Computed values

[ωB97M-V/SMD//B3LYP-D4] the second transition state in the aqueous cleavage of the Si-Si bond of SiH2F-SiH3 (a cluster model of silicon) by OH⁻, 3 further explicit waters, etchant at 1 mol/L, associative path; at this point: Si-Si breaks: Si-Si Wiberg bond order (bond to the leaving group) = 0.29, intrinsic atomic orbital charge on the central Si = 1.35 e, intrinsic atomic orbital charge on the leaving Si = -0.22 e
[harmonic transition-state theory on rev-vdW-DF2] dissociation step Al(N(CH3)2)3F(ad) → Al(N(CH3)2)3(ad) + F(ad) on the Al-terminated γ-TiAl(110) slab (remark: this method missed its lab check on barriers): log10 of the forward rate constant in s⁻¹ (200 °C) = 7.1, log10 of the forward rate constant in s⁻¹ (300 °C) = 8.3, log10 of the forward rate constant in s⁻¹ (400 °C) = 9.1, log10 of the backward rate constant in s⁻¹ (300 °C, per site at unit coverages) = 8.6
[r²SCAN+rVV10] NiAl (110) surface, bare before adsorption, with 1.1 × 10¹⁴ O atoms/cm² adsorbed, 0.92 nm² cell (remark: from a provisional projection): mean O-Ni ICOHP (added O bonded to 2 Al and 1 Ni) = -1.83 eV, mean O-Ni bond order ICOBI (added O bonded to 2 Al and 1 Ni) = 0.25, mean O-Al ICOHP (added O bonded to 2 Al and 1 Ni) = -5.95 eV, mean O-Al bond order ICOBI (added O bonded to 2 Al and 1 Ni) = 0.60
[PBEsol + harmonic transition-state theory on rescaled r²SCAN geometries and vibrations] tantalum mononitride (P-6m2, no. 187), He hopping between interstitial positions, in the fastest direction, along [001] (remark: not checked against measurements; most of the impurity would be trapped at vacancies, so a measured diffusivity would be lower): log10 of the diffusivity in m²/s (100 °C) = -19.4, log10 of the diffusivity in m²/s (400 °C) = -13.4, log10 of the diffusivity in m²/s (800 °C) = -10.6, activation energy of diffusion (Arrhenius slope at 400 °C) = 1.00 eV, log10 of the diffusion prefactor D0 in m²/s (400 °C) = -6.0
[HSE06 ΔSCF on r²SCAN+rVV10 geometries] dried a-SiO2 slab with a free OH coverage of 1.4 nm⁻² and strained Si exposed at the surface, Hf atom (bonded to 4 Cl, and to O of the surface) of intact adsorbed HfCl4, coverage 0.69 per nm² (remark: not checked against measurements; one small patch, and a learned potential made the glass; the surface is metastable, as it has a lower form; at best metastable, as a reacted form is lower; less sure for a transition metal in a compound): core-level Hf 4f7/2 binding-energy shift (relative to Hf bonded to 4 Cl in gaseous HfCl4) = -0.80 eV
[r²SCAN+rVV10] rutile TiO2, (111) film strained 50% of the way to the lattice of MoO2, space group C2/c (remark: not checked against measurements): share of O in the valence band edge = 0.96, share of Ti in the conduction band edge = 0.96
[HSE06 ΔSCF on r²SCAN+rVV10 geometries] a-InGaZnO4 (6.9 OH/nm²), C atom (in C2H6Si; bonded to 3 H and Si; C-Si 1.88 Å) of the adsorbed product of the step O-H* + O-SiMe2(NMe2)* → (O)2SiMe2* + HNMe2 (earlier: SiMe2(NMe2)2 binds at O-H and loses NMe2 as HNMe2), coverage 0.86 per nm² (remark: its lab check passed, but had no case like this; one small patch, and a learned potential made the glass; the surface is metastable, as it has a lower form; the product may have lower forms): core-level C 1s binding energy (from the vacuum level of the adsorbate-free surface, calibrated to one measured line) = 288.83 eV
[r²SCAN+rVV10] Si36F8O68 model of FSG (SiOF) containing 7 atom % F, one HCl molecule, at one cell's lowest site, centred 3.23 Å from the nearest atom of the undisturbed glass, closest contact H to F 2.10 Å (remark: not checked against measurements; the glass is a bond-switching model): solution energy (from the free gas, negative if bound) = -0.44 eV, zero-point correction to the solution energy = 0.04 eV
[PBEsol + Boltzmann transport with a constant mean free path] C15 Al2Sc (Fd-3m), r2SCAN structure (remark: not checked against measurements): transverse orbital magnetoresistance Δρ/ρ (averaged over three axes, with field times mean free path at 100 T nm) = 1.2 %, transverse orbital magnetoresistance Δρ/ρ (averaged over three axes, with field times mean free path at 1000 T nm) = 40 %, longitudinal orbital magnetoresistance Δρ/ρ (averaged over three axes, with field times mean free path at 100 T nm) = 0.89 %, longitudinal orbital magnetoresistance Δρ/ρ (averaged over three axes, with field times mean free path at 1000 T nm) = 23 %
[transition-state theory on r²SCAN+rVV10] a-Si3N4 surface bearing 4.3 NH2 groups and 4.3 NH groups per nm², reaction N-H* + Hf(OtBu)4 → N-Hf(OtBu)3* + tBuOH (Hf(OtBu)4 = tetrakis(tert-butoxo)hafnium) at a full inhibitor layer of acetylacetone (enol) (bound by Hacac + NH2* → C5H7O2* + NH3; 3.4 per nm²), less one molecule per cell,, 1.16 nm² cell, gas at 10 Pa (remark: not checked against measurements; a higher saddle may lie on the way; its edge-sharing tetrahedra may be unusually reactive; one patch of a glass that a learned potential made; the slab has a lower form; with estimated vibrations): log10 of the reverse rate constant in s⁻¹ (250 °C) = 12.0, log10 of the reaction probability per collision (250 °C) = -35.7
[PBE0-D3(BJ)//ωB97X-D3(BJ)] electron-attachment-induced cleavage of vapor-phase ZnH(SiH3) into neutral Zn(SiH3) and the atomic hydrogen anion (remark: not checked against measurements): thermochemical threshold energy at 0 K = 2.49 eV
[ωB97X-D3(BJ)] gas-phase reaction WCl5 + Si(OH)(NH2)3 → W(OSi(NH2)3)Cl4 + HCl, second reactant: a molecular model of a silanol on nitride; surface modeled: silicon nitride: reaction entropy at 298 K and 1 bar = -16.5 J/(mol K), zero-point contribution to the reaction enthalpy = -11.6 kJ/mol
[r²SCAN+rVV10] bare Mo(110), reaction [C5H14NSi]* + Ru(EtCp)2 → EtCp* + [C5H14NSi]Ru(EtCp)* (Ru(EtCp)2 = bis(ethylcyclopentadienyl)ruthenium) at a full inhibitor layer of (dimethylamino)trimethylsilane (bound by SiMe3(NMe2) → SiC5H14N* + ½ H2; 2.0 per nm²), 1.54 nm² cell (remark: not checked against measurements; from a constrained structure, not a true saddle): transition-state energy (relative to the separated reactants) = 3.69 eV, activation barrier (from the adsorbed state) = 4.47 eV
[harmonic transition-state theory on RPBE//rev-vdW-DF2] SiI2(ads) → SiI(ads) + I(ads) on Ni-terminated δ-Ni2Si(100) (axes b < a < c) (remark: the saddle has no imaginary mode on a rigid slab): log10 of the reaction probability per collision from the gas (300 °C) = 0.0
[RPBE//rev-vdW-DF2] dissociation of adsorbed CHCH2OH into adsorbed CCH2OH and H on Ir(111) (remark: not checked against measurements): reaction energy (each species adsorbed separately) = -0.60 eV
[RPBE//rev-vdW-DF2] ring-C6 adsorbed on Si-terminated C54-TiSi2(111), ring-C6: a ring of bare carbon atoms (remark: the same calculation in rev-vdW-DF2 missed its lab check; the surface itself rearranges): formation energy (against CH4(g) and H2(g)) = 12.73 eV
[ωB97M-V//ωB97X-D3(BJ)] gas-phase fragmentation of the MoOCl3⁻ anion to MoCl3⁻ and atomic oxygen (remark: not checked against measurements; unsure, as CCSD(T) disagrees): dissociation energy at 0 K = 6.53 eV
[r²SCAN+rVV10//rev-vdW-DF2] Al(C5H7O2)(CH3) adsorbed on Cu(111), acac: acetylacetonate (remark: the same calculation in rev-vdW-DF2 missed its lab check): formation energy (against Al(s), CH4(g), H2O(g) and H2(g)) = 3.38 eV
[B2GP-PLYP-D3(BJ)//ωB97X-D3(BJ)] gas-phase ion-pair formation e⁻ + MoO2(NMe2) → MoO2⁻ + NMe2⁺ + e⁻ (remark: not checked against measurements; a ground state's spin is unsure; the ion is taken intact, though it has a lower isomer): thermochemical threshold energy at 0 K = 10.95 eV
[ωB97M-V//ωB97X-D3(BJ)] gas-phase dissociation Mo(NtBu)2(NMe2)2⁺ → Mo(NtBu)(NMe2)2 + NtBu⁺ (rearranged) (remark: not checked against measurements; a ground state's spin is unsure): dissociation energy at 0 K = 3.79 eV
[r²SCAN with HSE06 band edges] cubic diamond (carbon), P_C defect (remark: a further charge may be stable; this method missed its lab check): highest stable charge = 1 e, lowest stable charge = 0.00 e
[DFT-r2SCAN] amorphous In-Ga-Zn-O (In:Ga:Zn = 2:1:3), O atom (bonded to 2 In, 1 Ga and 1 Zn; 3.47 Å from the defect) at an O vacancy holding two H (charge +2; as one H on metal and a hydroxyl; the missing O was bonded to 1 In and 3 Zn; nearest metals Zn at 1.7 Å, Zn at 2.2 Å, Zn at 2.2 Å, In at 2.5 Å and Zn at 3.0 Å) (remark: such values missed their lab check; a learned potential made the glass): quadrupole coupling C_Q of ¹⁷O = -2.71 MHz, field-gradient asymmetry η = 0.87
[scalar-relativistic r²SCAN] neutral Br atom interacting with a neutral Pt atom in vacuum, lowest electronic state found, head-on collision, by centre-of-mass energy (remark: not checked against measurements; lacks spin-orbit coupling, which matters here): distance of closest approach (at 1 eV) = 1.790 Å, distance of closest approach (at 3 eV) = 1.726 Å, distance of closest approach (at 10 eV) = 1.592 Å, distance of closest approach (at 30 eV) = 1.406 Å, distance of closest approach (at 100 eV) = 1.163 Å
[DFT (LDA)] wurtzite AlN with B on 16.7% of the cation sites, (0001) film at -3% biaxial strain, one quasi-random Al40B8N48 cell (remark: not checked against measurements; linear only in small strains): longitudinal sound speed along c at open circuit = 11.12 km/s
[DFT-r2SCAN] tantalum metal (Im-3m, no. 229), slip along [001] on the (100) plane: slip vector length = 3.305 Å
[r²SCAN+rVV10] polar o-ZrO2 with 6.25% of the cations replaced by Sc and 1.56% of the O sites left vacant as compensation, (111) film at +1% biaxial strain, one quasi-random Zr30Sc2O63 cell, uniform polarization reversal with oxygen crossing the cation planes, through Pbcm: mean travel of the anions relative to the cations = 0.734 Å, effective charge of an anion over its travel = -2.01 e
[HISS] Ga vacancy with extra H near the interface of a-SiO2 deposited on a-InGaZnO4, 2.6 Å into the amorphous InGaZnO4 from interface 1 (remark: one site in one model; shallow levels aren't counted; includes a wider rearrangement of the stack): stable charge with the Fermi level at the VBM of amorphous InGaZnO4 = 3 e, stable charge with the Fermi level at the CBM of amorphous InGaZnO4 = -2 e
[DFT-HSE06] wurtzite GaN with Nd on 16.7% of the cation sites, stress-free, one quasi-random Ga40Nd8N48 cell (remark: the same calculation in r2SCAN+rVV10 missed its lab check): optical permittivity perpendicular to c = 5.64, optical permittivity along c = 5.72
[optB88-vdW//rev-vdW-DF2] CH3CCH(ads) on Ru(10-11) (remark: the same calculation in rev-vdW-DF2 missed its lab check): adsorption energy (negative if bound) = -3.14 eV, formation energy (against CH4(g) and H2(g)) = 1.63 eV
[LAK on r²SCAN geometries] amorphous In-Ga-Zn-O (In:Ga:Zn = 1:2:1), Ga atom (with a share of the trapped electrons; neighbours O at 1.88, 1.88 and 1.89 Å; nearest metal In at 2.67 Å; 1.57 Å from the defect) at an O vacancy (charge 0; the missing O was bonded to 1 In, 2 Ga and 1 Zn; nearest metals Ga at 1.6 Å, In at 1.6 Å, Zn at 1.9 Å, Ga at 3.2 Å and Ga at 3.2 Å) (remark: such values missed their lab check; a learned potential made the glass; includes a lasting rearrangement of the glass): quadrupole coupling C_Q of ⁷¹Ga = 7.1 MHz, field-gradient asymmetry η = 0.56
[RPBE//rev-vdW-DF2] the reaction TiCpCl3* + Al* → TiCpCl2* + AlCl* on Al-terminated Al3Ti(110) (remark: a lower path, on which other bonds change too, may exist; a lower minimum lies just before the saddle): activation barrier from the separately adsorbed reactants = 1.03 eV
[DFT-PBEsol] La-doped rutile TiO2 with 1 La replacing Ti and 1 interstitial H per 16 formula units, lowest arrangement found, stress-free, space group P1 (remark: not checked against measurements; the rutile cell is partly reconstructed; the rutile cell can't hold a distortion that may lower it): calculated band gap = 1.98 eV